PBEsol gives a neutral Ca vacancy (VCa) in KCaCl3 (potassium calcium chloride) (Cmcm, orthorhombic) (30-atom cell) (remark: doubtful: the cell, or its vacuum, may be too small for this result) a highest spin magnetic moment among all atomic sites of 0.422 μ_B.

PBE0 predicts that Cl at the O position (ClO) (5-fold site) in WCuBa2O6 (I4/mmm, tetragonal) (1 in 24) has a calculated energy gap between occupied and unoccupied states of 0.000 eV, a total spin magnetic moment of the cell of 3 μ_B and a highest spin magnetic moment among all atomic sites of 0.781 μ_B.

PBEsol gives an AlSc4YN6(100) slab (C2/m, monoclinic) (14.2 Å film) a work function φ of 3.0 eV.

vdW-DF2 gives Al4Ti2Sc (I4/mmm, tetragonal) a near-Fermi-level density of states (DOS, window half-width ≈ 0.4 eV) of 0.937 states/eV per atom.

HISS predicts that an AgYS2(100) slab (P2/m, monoclinic) (13.0 Å film) has a calculated E_gap of 3.5 eV.

r2SCAN gives neutral As on the S site (AsS) in La8AsTe4S3 (R-3m, rhombohedral) (32-atom cell) a mean radial displacement of the defect's first coordination shell (positive outward) of 0.051 Å and a largest displacement of a host atom of 0.060 Å.

PBEsol predicts that Pt8Ti (I4/mmm, tetragonal) has a near-Fermi-level density of states (DOS, window half-width ≈ 0.4 eV) of 0.825 states/eV per atom.

PBEsol predicts that a neutral B vacancy (VB) (4-fold site) in NiCeB4 (I4/mmm, tetragonal) (24-atom cell) has a near-Fermi-level density of states (DOS, window half-width ≈ 0.4 eV) of 0.966 states/eV per atom.

optB86b-vdW predicts that a RhIr2(001) slab (Immm, orthorhombic) (4.0 Å film) has a work function φ of 5.1 eV.

SevenNet-l3i5 (machine-learned potential) gives W2LuYN6 (C2/c, monoclinic) a volume per atom of 16 Å^3/atom.

HSE06 gives Ir9NbHf2 (P-3m1, trigonal) a transverse sound velocity vt of the polycrystalline aggregate of 3.231 km/s and a θD^el of 432.4 K.

r2SCAN+SOC gives Bi4HgZnRb4Cs4 (C2/m, monoclinic) a calculated E_gap of 0.4 eV.

rVV10 predicts that P at the S position (PS) (site 5 of 6) in PtZrHfS6 (P3m1, trigonal) (1 in 24) has a calculated energy gap between occupied and unoccupied states of 0.046 eV.

PBEsol gives a neutral vanadium vacancy (Vac_{V}) (6-fold site) in Ni4V3Si4 (Immm, orthorhombic) (33-atom cell) a near-Fermi-level density of states (DOS, window half-width ≈ 0.4 eV) of 0.811 states/eV per atom, a spin polarization around the Fermi energy of 2.13 % and a highest spin magnetic moment among all atomic sites of 0.142 μ_B.

r2SCAN predicts that Hg at the Al position (HgAl) in AlPdPt (Pnma, orthorhombic) (1 in 8) has a lattice parameter a of 5.446 Å, a b lattice parameter of 4.096 Å, a unit-cell parameter c of 7.953 Å, a ⟨dNN⟩ (dopant site, 10-fold coordination) of 2.778 Å and an atomic volume change ΔΩ/Ω0 of 2.297 %.

r2SCAN predicts that Hf2ZrMo3N6 (P-62m) has a lattice parameter a of 5.114 Å, a unit-cell parameter c of 5.820 Å, a mass per unit volume of 10.33 g/cm3, a mean NN distance of 2.200 Å and a shortest nearest-neighbor distance of 2.156 Å.

PET-OMat-S (machine-learned potential) gives Te at the Se position (TeSe) in CuY4SeS2 (P2/m, monoclinic) (1 in 4) an energy of substitution of 1.2 eV.

PBEsol predicts that H at the O position (H_{O}) (4-fold site) in α-zinc orthovanadate (1 in 16) has a total spin magnetic moment of the cell of 1 μ_B and a highest spin magnetic moment among all atomic sites of 0.399 μ_B.

HSE06 gives the (100) surface of IrCuB (Fdd2) (8.6 Å film) a work function φ of 5.0 eV.

MACE-MPA-0 (machine-learned potential) gives Ta2NbW3 (Cmmm) a volume per atom of 17 Å^3/atom.

PBEsol gives a neutral Pt vacancy (next to 6 Au and 6 Pt) in Pt3Au2 (P-3m1) (35-atom cell, Au-rich) a formation energy of 1.3 eV.

r2SCAN gives a neutral U vacancy in Ba2UCoS6 (Fm-3m) (40-atom cell, from the pure elements) (remark: doubtful: it includes the strain energy of another functional's geometry) a formation energy of 9.1 eV.

r2SCAN+D4 predicts that In8AlAs9 (Cm, monoclinic) (close pair) has a defect pairing energy (negative when pairing is favourable) of -0.002 eV.

BEEF-vdW gives the (10-10) surface of Os2B3 (P63/mmc) (5.1 Å film) a work function φ of 5.4 eV.